Q: What does HSE06+rVV10 on r2SCAN+rVV10 geometries give for Na single atom on defective free-standing 1H-MoSe2 monolayer with a four-atom vacancy (1 Mo + 3 neighbouring Se) cut from the upper side (remark: the same calculation in r2SCAN+rVV10 missed its lab check)?
A: The binding energy (at its deepest site, against the free atom, positive if bound) is 2.42 eV, the energy relative to the free atom (at the transition state for passing through) is -1.40 eV, the energy relative to an adatom on the pristine sheet (at its deepest site) is -1.26 eV and the energy relative to an adatom on the pristine sheet (at the transition state for passing through) is -0.24 eV.

Q: What does RPBE on r2SCAN+rVV10 geometries give for one Co atom on a perfect, vacancy-free 1H-WS2 ML sheet (freestanding) (remark: the same calculation in r2SCAN+rVV10 missed its lab check)?
A: The binding energy (at its deepest site, against the free atom, positive if bound) is 1.71 eV and the energy relative to the free atom (at the transition state for passing through) is 1.66 eV.

Task: estimate the HSE06+rVV10 on r2SCAN+rVV10 geometries result for one Au atom on free-standing pristine graphene (remark: the same calculation in r2SCAN+rVV10 missed its lab check).
Answer: binding energy (at its deepest site, against the free atom, positive if bound) 0.31 eV and energy relative to the free atom (at the transition state for passing through) 10.85 eV

Q: What does HSE06+rVV10 on r2SCAN+rVV10 geometries give for free-standing monolayer h-BN with a four-atom hole (one N and its three neighbours) whose 6 rim atoms each carry one H, plus one adsorbed V atom (remark: the same calculation in r2SCAN+rVV10 missed its lab check)?
A: The binding energy (at its deepest site, against the free atom, positive if bound) is 0.59 eV, the energy relative to the free atom (at the transition state for passing through) is 0.44 eV, the energy relative to an adatom on the pristine sheet (at its deepest site) is -0.04 eV and the energy relative to an adatom on the pristine sheet (at the transition state for passing through) is 0.99 eV.

Task: estimate the r2SCAN+rVV10 result for one bismuth atom on an unsupported 1T-PtSe2 monolayer with two selenium vacancies, one on each side, at the closest possible distance (remark: this method missed its lab check; may not be converged).
Answer: binding energy (at its deepest site, against the free atom, positive if bound) 3.91 eV, energy relative to the free atom (at the transition state for passing through) -2.08 eV, energy relative to bulk Bi (at its deepest site) -1.36 eV, energy relative to bulk Bi (at the transition state for passing through) 0.46 eV, energy relative to an adatom on the pristine sheet (at its deepest site) -3.13 eV and energy relative to an adatom on the pristine sheet (at the transition state for passing through) -1.31 eV

Task: estimate the r2SCAN+rVV10 result for one tantalum atom on an unsupported 1T-TiS2 monolayer with two sulfur vacancies, one on each side, at the closest possible distance (remark: this method missed its lab check; includes a lasting relaxation of the sheet; the empty opening is metastable; a lower state that displaces an atom of the sheet isn't counted).
Answer: binding energy (at its deepest site, against the free atom, positive if bound) 6.98 eV, energy relative to bulk Ta (at its deepest site) 1.33 eV and energy relative to an adatom on the pristine sheet (at its deepest site) -0.47 eV

Q: What does r2SCAN+rVV10 give for single Hf atom on freestanding single-vacancy (SV) graphene, one C atom removed (remark: this method missed its lab check)?
A: The binding energy (at its deepest site, against the free atom, positive if bound) is 8.84 eV, the energy relative to the free atom (at the transition state for passing through) is -3.71 eV, the energy relative to bulk Hf (at its deepest site) is -2.15 eV, the energy relative to bulk Hf (at the transition state for passing through) is 2.98 eV, the energy relative to an adatom on the pristine sheet (at its deepest site) is -7.20 eV and the energy relative to an adatom on the pristine sheet (at the transition state for passing through) is -2.07 eV.

Task: estimate the r2SCAN+rVV10 result for single Al atom on suspended 1H-MoS2 monolayer with a nearest opposite-face pair of S vacancies at 4% biaxial tension (remark: this method missed its lab check).
Answer: binding energy (at its deepest site, against the free atom, positive if bound) 3.65 eV, energy relative to the free atom (at the transition state for passing through) -2.33 eV, energy relative to bulk Al (at its deepest site) 0.09 eV, energy relative to bulk Al (at the transition state for passing through) 1.41 eV, energy relative to an adatom on the pristine sheet (at its deepest site) -1.46 eV and energy relative to an adatom on the pristine sheet (at the transition state for passing through) -0.14 eV